a Si dangling bond (backed by two O and one Si) with added F near the interface of SiO2 on Si(001) (model 2), 0.9 Å into the amorphous SiO2 from interface 1
functional: r2SCAN
remark: one site in one model; the defect moves or rebonds away from this site; the site was built around H, so may be tight; a lower structure may be missing; not checked against measurements
passivation energy E_pass vs. molecular F2 (EF = Ev + Eg/2 of Si, exothermic if negative): -4.56 eV
energy of passivation by HF with elimination of 1/2 H2 (EF midway between the Si VBM and CBM, negative if exothermic): -1.74 eV

an N dangling bond (backed by three Ga) with added F near the interface of Si3N4 on the polar faces of GaN, 1.1 Å into the GaN from interface 2, the N face, (000-1), of GaN against Si3N4
functional: HISS
remark: one site in one model; the site was built around H, so may be tight; a lower structure may be missing; the passivant doesn't stay bonded at the defect; the defect moves or rebonds away from this site; its depth differs with its charge; not checked against measurements
passivation reaction energy relative to F2 molecules, with the Fermi level at GaN midgap (negative if exothermic): -2.60 eV
reaction energy for defect + HF → passivated defect + 1/2 H2 (negative if exothermic), Fermi level at midgap of GaN: 0.44 eV

O vacancy with added F near the Al2SiO5/GaN(0001) interface, amorphous Al2SiO5 on GaN(0001) (Ga face), interface no. 1, 0.8 Å from the interface into the Al2SiO5
functional: r2SCAN
remark: one site in one model; a lower structure may be missing; not checked against measurements
passivation reaction energy relative to F2 molecules, with the Fermi level at GaN midgap (negative if exothermic): -4.81 eV
reaction energy for defect + HF → passivated defect + 1/2 H2 (negative if exothermic), Fermi level at midgap of GaN: -1.99 eV

an N dangling bond (backed by two Si) with added F near the interface of nitrided SiO2 on Si0.75Ge0.25(110) strained to Si, 0.2 Å into the Si0.75Ge0.25 from interface 2
functional: HISS
remark: one site in one model; the defect moves or rebonds away from this site; the site was built around H, so may be tight; a lower structure may be missing; not checked against measurements
passivation reaction energy relative to F2 molecules, with the Fermi level at Si0.75Ge0.25 midgap (negative if exothermic): -0.31 eV
reaction energy for defect + HF → passivated defect + 1/2 H2 (negative if exothermic), Fermi level at midgap of Si0.75Ge0.25: 2.74 eV

near-interface N_O plus F in an a-SiO2/a-InGaZnO4 stack, 3.0 Å deep in a-InGaZnO4, measured from interface 1
functional: HISS
remark: one site in one model; includes a wider rearrangement of the stack; an unsure charge correction; its depth differs with its charge; not checked against measurements
energy change on passivation, atoms exchanged with F2 molecules, Fermi level at midgap of amorphous InGaZnO4 (negative if exothermic): -2.32 eV
reaction energy of passivation by HF with release of 1/2 H2, Fermi level at midgap of amorphous InGaZnO4 (negative = exothermic): 0.72 eV

an O vacancy with added F near the interface of amorphous HfO2 on amorphous SiO2, 2.7 Å into the amorphous HfO2 from interface 1
functional: r2SCAN
remark: one site in one model; includes a wider rearrangement of the stack; a lower structure may be missing; not checked against measurements
energy change on passivation, atoms exchanged with F2 molecules, Fermi level at midgap of amorphous HfO2 (negative if exothermic): -4.98 eV
reaction energy of passivation by HF with release of 1/2 H2, Fermi level at midgap of amorphous HfO2 (negative = exothermic): -2.17 eV

an O vacancy with added F near the interface of orthorhombic Hf0.5Zr0.5O2(100) on amorphous Al2O3, 0.7 Å into the amorphous Al2O3 from interface 1
functional: r2SCAN
remark: one site in one model; a lower structure may be missing; not checked against measurements
ΔEr of passivation by F2 gas (ΔEr < 0 exothermic), EF = midgap of orthorhombic Hf0.5Zr0.5O2: -4.86 eV
passivation reaction energy (negative if exothermic) from HF, releasing 1/2 H2 (Fermi level at mid-gap of orthorhombic Hf0.5Zr0.5O2): -2.04 eV